First-principles data

At the r2SCAN level, a (010) slab of double perovskite Ca2InTaO6 shows a surface energy of 1.4 J/m^2.
At the r²SCAN+rVV10 level, YAl3Cl12 (space group P3112) shows a D_calc of 2.09 g/cm^3, a ΔE vs. competing phases of 39 meV/atom and a cohesive energy E_c of 3.99 eV per atom.
According to r2SCAN, FePd7 (space group I4/mmm, #139) has a D_calc of 11.34 g/cm^3, a ΔE vs. competing phases of 5 meV/atom and a cohesive energy E_c of 4.28 eV per atom.
At the Meep, on r²SCAN+rVV10 level, InNbS2 (space group P-6m2, #187) shows a WGP extinction ratio at 365 nm of 24.2 dB and a transmission of the wire grid at 365 nm of 65 %.
At the r2SCAN level, IrCu3 (space group Pm-3m, #221) shows a total magnetic moment per atom of 0.0 μB per atom.
At the isotropic Eliashberg theory in r²SCAN level, ZrTaC2 (space group P4/mmm, #123) shows a superconducting critical temperature T_c from the isotropic Eliashberg equations of 6.1 K.
At the r²SCAN+rVV10 level, Sb3TeSe3 (space group I-43m, #217) shows an E_f of -0.2 eV per atom.
According to HSEsol, ScInS3 (space group I41/amd, #141) has a computed energy band gap of 2.4 eV.
According to r2SCAN, the (211) surface of HoB6 (space group Pm-3m) has a work function φ of 4.5 eV. Experiment gives HoB6 (Pm-3m) a work function of 3.42 eV (Richardson constant 13.9 A/cm2K2).
At the r2SCAN level, Tl2SnCl6 (space group Fm-3m, #225) shows a shear modulus of 9 GPa and a Young modulus of 23 GPa.
At the r2SCAN level, U2RuC2 (space group I4/mmm, #139) shows a largest local moment of 0.88 μ_B, a magnetisation μ_0M of 0.00 T and an absolute spin polarisation at the Fermi level of 0.00 %.
At the r²SCANh level, HfSnO4 (space group P2/c) shows an average volume per atom of 12 Å^3/atom.